Simulation summary

| Formula | Symmetry | System | Functional | Remark | Result |
|---|---|---|---|---|---|
| cobalt platinum palladium silicide CoPtPd2Si4 | Pm, no. 6 | - | DFT-PBEsol | - | a 5.446 Å; unit-cell edge length b 3.419 Å; lattice constant c 5.932 Å; D_calc 8.707 g/cm^3; mean distance to the closest neighbouring atom 2.353 Å; conventional unit cell angle β 90.43 ° |
| hafnium tungsten titanium oxide HfW2TiO8 | Pm, no. 6 | - | DFT-PBEsol | - | mean density of states in a window of roughly ±0.4 eV centred on EF 0.376 states/eV per atom |
| indium aluminum arsenide In2AlAs3 | P-3m1, no. 164 | - | PET-OMat-S (machine-learned potential) | - | volume per atom 22 Å^3/atom |
| Al3In2SbAs4 | Cm, no. 8 | - | DFT-PBE | - | volume per atom 27 Å^3/atom |
| NaRb2SbCl6 | Fm-3m, no. 225 | using the Rb2CuSbCl6 cell parameters | DFT (r2SCAN) | - | hole effective mass mh* harmonically averaged over directions 1.968 m0 |
| Pb2FeTaO6 | Pmm2 | - | rVV10 | not the ground state | calculated band-gap energy 0.0 eV |
| intermetallic Ti2IrCu | P2_1/m, no. 11 | - | DFT (r2SCAN) | - | volume per atom 15 Å^3/atom |
| tantalum niobium nitride Ta2NbN3 | Cm, no. 8 | -2.4% (001) biaxial strain | DFT (LDA) | doubtful | mean density of states in a window of roughly ±0.2 eV centred on EF 0.061 states/eV per atom |